| Crystal | Space group | System | Theory | Remark | Result | experimental value |
|---|---|---|---|---|---|---|
| titanium oxide TiO | #189 | - | WC | - | total energy with respect to the C2/m structure -71.53 meV per atom | - |
| Mg₂AsI | #160 | -1.5% biaxial strain parallel to (0001) | DFT (PBEsol) | without LO-TO splitting | highest phonon wavenumber at q = 0 (without LO–TO splitting) 349 cm^-1 | - |
| GeSi₂N₄ | #11 | uniaxial [001] strain of +1.6% | PBE0@PBE | - | computed smallest direct gap 5.723 eV | - |
| W | - | - | AM05 | - | bulk modulus B_0 335 GPa | bulk modulus = 311 GPa (bcc) |
| ordered Ta₀.₂₅Nb₀.₇₅N | #166 | under an applied pressure of 3 GPa | DFT (PBEsol) | - | V/N 10 Å3/atom | - |
| H₂FeO₂ | - | two-dimensional structure, biaxially strained in plane by -1% | DFT (r2SCAN) | - | maximum atom-resolved spin moment 3.669 Bohr magnetons | - |
| lithium iridium oxide Li₂IrO₃ | #12 | uniaxial [001] strain of +1% | HSE06@PBE | doubtful: the step to a band edge, which was taken from another method's bands, may not hold here | computed E_g 1.7 eV | - |
| ordered NiSi₀.₂₅Ge₀.₇₅ | #6 | uniaxial [001] strain of +1% | DFT (PBEsol) | - | electronic DOS in a window of about ±0.2 eV centered on the Fermi energy 0.304 states/eV per atom; strain energy 0.409 meV per atom; uniaxial stress (tension positive) 1.251 GPa | - |
| rock-salt LiCl | - | +1.5% biaxial strain parallel to (110) | DFT (PBEsol) | - | density ρ 2.125 g/cm³; nearest-neighbor distance averaged over all atoms 2.540 angstrom; shortest Cl–neighbor distance in the first coordination shell 2.540 angstrom; distance from Cl to its farthest first-shell neighbor 2.568 angstrom; out-of-plane strain normal to (110) -0.787 % | unstrained LiCl (Fm-3m): density = 2.07 g/cm³ (theoretical density) |
| YScInN3 | I4mm | -2% biaxial strain in the (100) plane | DFT (r2SCAN) | - | hole effective mass m_h* harmonically averaged over directions 0.420 m0; strain energy 13.14 meV per atom; average in-plane stress (tensile positive) -8.358 GPa | - |
| ordered MgS₀.₅Se₀.₅ | #156 | - | PET-MAD-S 1.6 (machine-learned potential) | - | V/N 24 Å3/atom | - |
| strontium magnesium niobium oxide Sr₃MgNb₂O₉ | #164 | uniaxial [112̄0] strain of +0.5% | DFT (PBE) | - | avg. transverse strain ε_T -0.123 % | - |